At the r2SCAN level, CaZn₈ (I4/mmm) shows an ε2^inter(0.5 eV) of 146, an ε2^inter(0.75 eV) of 118, an ε2^inter(1 eV) of 73, an ε2^inter(1.25 eV) of 54, an ε2^inter(1.5 eV) of 35 and an ε2^inter(2 eV) of 19.
According to r2SCAN, La₂Ag₂Au (Amm2) has an ε2^inter(0.5 eV) of 75, an ε2^inter(0.75 eV) of 61, an ε2^inter(1 eV) of 41, an ε2^inter(1.25 eV) of 30, an ε2^inter(1.5 eV) of 18 and an ε2^inter(2 eV) of 9.2.
According to r2SCAN, Pd₆AuGe (P4/mmm) has an ε2^inter(0.5 eV) of 104, an ε2^inter(0.75 eV) of 74, an ε2^inter(1 eV) of 39, an ε2^inter(1.25 eV) of 27, an ε2^inter(1.5 eV) of 23 and an ε2^inter(2 eV) of 19.
According to r2SCAN, Ca₂Rh₅ZnP₂ (P4/mbm) has an ε2^inter(3 eV) of 9.3 and an ε2^inter(5 eV) of 6.9.
At the r2SCAN level, La₁₂Ni₆Bi (Im3̄) shows an ε2^inter(3 eV) of 13 and an ε2^inter(5 eV) of 5.6.
According to r2SCAN, Hf₂ZrIn (P4/mmm) has an ε2^inter(3 eV) of 14 and an ε2^inter(5 eV) of 6.8.
At the r2SCAN level, SrCuAuSn₂ (I4̄m2) shows an ε2^inter(3 eV) of 15 and an ε2^inter(5 eV) of 5.9.
At the r2SCAN level, Sc₂Mg₃Zr (P4/mmm) shows an ε2^inter(0.5 eV) of 68, an ε2^inter(0.75 eV) of 28, an ε2^inter(1 eV) of 22, an ε2^inter(1.25 eV) of 22, an ε2^inter(1.5 eV) of 24 and an ε2^inter(2 eV) of 24.